First-principles data

When S substituting for N ($\mathrm{S_{N}}$) in c-boron nitride (1×10²⁰ cm⁻³ of defects in the +1 charge state, neglecting phonon-carrier scattering) is calculated with HSE06 (partly with r²SCAN force constants) + T-matrix and Boltzmann transport (remark: the same calculation in r2SCAN missed its lab check on dopants that give free carriers), the phonon thermal conductivity at 300 K with the defect's mass mismatch but unchanged force constants is 582 W/mK.